Computed values

We ran optB88-vdW//rev-vdW-DF2 on the reaction ScCl* → Sc* + Cl* on Al/Sc-terminated Al3Sc(111) precovered with 13.8 Al per nm² (1.16 nm² cell) (remark: this method puts whole depositions too far uphill) and found that its ΔEr (each adsorbed species calculated separately) is 1.21 eV. When intact adsorbed Ru(EtCp)2 on bare Rh(111) (coverage 1.01 per nm²) is calculated with r2SCAN on r2SCAN+rVV10 geometries (remark: partly dissociated, with a bond stretched by over 18%), the work function of the adsorbate-covered surface is 3.46 eV. We ran ωB97X-D3(BJ) on the complex of Ir(CH₃)Cl₂ with Al(CH₃)₂Cl formed when IrCl₃ and Al(CH₃)₃ exchange ligands in the gas phase (triplet) and found that its length of the Ir–Cl bond that is cleaved in the reaction is 2.66 Å, its Ir–Cl Mayer BO (bond cleaved in the reaction) is 0.22, its length of the Al–C bond that is cleaved in the reaction is 4.02 Å, its Al–C Mayer BO (bond cleaved in the reaction) is 0.00, its separation of the iridium and carbon atoms between which the reaction forms a bond is 2.03 Å and its Ir–C Mayer BO (bond made in the reaction) is 1.05. We ran r2SCAN+rVV10 on rutile SnO2 (stress-free, space group P42/mnm, the ideal rutile cell's axes a ≤ b) and found that its length of lattice vector a is 4.747 Å, its cell parameter along the b axis is 4.747 Å, its lattice constant c is 3.201 Å and its V/f.u. is 36.07 Å³. We ran PBE0-D3(BJ)//ωB97X-D3(BJ) on gaseous ClO3F (name: fluorotrioxochlorine) (remark: not checked against measurements) and found that its vertical ionisation energy (VIE) is 12.99 eV, its adiabatic IP is 12.77 eV, its adiabatic electron affinity (EA_a) is 2.70 eV and its VDE of the anion is 4.72 eV. When a Ga atom (bonded to 4 O; 3.27 Å from the defect) at an O vacancy holding two H (charge 0; as two H on metals; the missing O was bonded to 2 In and 1 Zn; nearest metals In at 2.0 Å, Zn at 2.1 Å, In at 2.1 Å, Zn at 3.6 Å and Zn at 3.6 Å) in InGaZnO₄ in a low-density amorphous state at 5.53 g/cm³ is calculated with r2SCAN meta-GGA (remark: such values missed their lab check; a learned potential made the glass), the ⁷¹Ga C_Q is -21.0 MHz and the quadrupole asymmetry parameter η is 0.89. When the aqueous oxidation of the Si-Si bond of SiH3-SiH3 (a cluster model of silicon) by H2O2 with F⁻ (3 further explicit waters, etchant at 1 mol/L, its parts already together, multistep oxidation) is calculated with ωB97M-V/SMD//B3LYP-D4 (remark: this method missed its lab check), the electronic energy of the pre-reaction complex with respect to the separated reactants is -17.4 kJ mol⁻¹, the ΔE_elec of TS1 (Si–O formation, 2 H transfers) vs. separated reactants is 40.5 kJ mol⁻¹, the electronic energy change on forming the intermediate adduct from the isolated reactants is 31.7 kJ mol⁻¹, the electronic energy of the second transition state relative to the separated reactants (Si-O forms, Si-Si breaks, O-O breaks and H transfer) is 61.5 kJ/mol and the electronic energy of the post-reactive complex measured from the reactants at infinite separation is -536.9 kJ mol⁻¹. We ran HSE06-D3(BJ)//r2SCAN+rVV10 on the reaction Al* + TiF4(g) → [1 Ti in Al's place, with 1 F adsorbed]* + AlF3(g) at a top Al atom (originally bonded to 3 O) on amorphous Al₂O₃ at zero adsorbate coverage (1.11 nm² cell) (remark: not checked against measurements; one patch of a glass that a learned potential made) and found that its reaction energy of the conversion is -0.70 eV.